Calculated properties

compound  symmetry  method  remark  electron effective mass [m₀]
tetragonal Li$_2$Ca$_4$PNSe$_2$  I4/mmm, No. 139  vdW-DF  -  0.25
rhombohedral SrPdCl$_6$  R$\bar{3}$, No. 148  PBEsol  -  2.10
orthorhombic BeZnTe$_2$  Pmc2$_1$, No. 26  optB88-vdW  doubtful  0.33
orthorhombic hafnium germanate (HfGeO$_4$)  Cmmm, No. 65  LDA  -  0.36